zincblende zinc monoselenide, As at the Zn position (As_{Zn}), defect charge of +1; HSE06 (remark: from a small supercell, whose images affect the defect strongly); As self-force constant (same in all directions) 7.9 eV/Å²